hexagonal V<sub>4</sub>C<sub>2</sub>InSn (#187); r²SCAN; elastic stiffness c44 106.8 GPa; VRH Poisson's ratio 0.253; longitudinal sound velocity v<sub>l</sub> (polycrystalline) 6.227 km/s; speed of sound (shear waves, polycrystal) 3.580 km/s; Debye temperature derived from elastic moduli 499.8 K
trigonal MoRu<sub>6</sub>Co<sub>3</sub> (#156), +3% biaxial strain in the (10-10) plane; PBEsol; volume per atom 13 Å³ per atom
tetragonal RhNi<sub>6</sub>Ag (#123); PET-OMat-S (machine-learned potential); arithmetic mean of the Voigt and Reuss shear moduli 78.53 GPa; isotropic Young's modulus in the Voigt–Reuss–Hill (VRH) scheme 206.1 GPa; elastic stiffness c11 249.7 GPa; elastic stiffness c12 148.7 GPa; elastic stiffness c13 151.2 GPa; elastic stiffness c33 245.4 GPa
tetragonal Ta<sub>4</sub>Fe<sub>2</sub>NiPtSn<sub>4</sub> (#82); MACE-MPA-0 (machine-learned potential) (remark: without LO-TO splitting); maximum zone-center phonon frequency (no LO-TO splitting) 256 cm-1